Computed values

Formula, Symmetry, Case, Functional, Result
Pd4Sn, P2/m, -, SCAN+rVV10, volume 17.1 Å^3/atom
Cd3AsClI2, Pm, at the lattice parameters of Cd3SbClI2, hybrid DFT (HSE06), theoretical direct band gap 1.592 eV
TiVAlN, P-6m2, -, PBEsol+DMFT, theoretical bandgap 0.00 eV
SnGe2SiO8, C2/m, -, DFT (r2SCAN), bulk modulus K 250 GPa
Cu2TiCl6, R3, -, r2SCAN+D3(BJ), E_form -1.30 eV per atom
SbSF, Pnma, -, rVV10, maximum phonon frequency at Γ (simulation cell) 328.7 1/cm
BaIr2Ni, R3m, -, DFT-PBEsol, lowest ω_opt(Γ) (< 0 if imaginary) 45.05 1/cm
In5GaP2Bi4, C2, -, vdW-DF2, E_form -0.06 eV per atom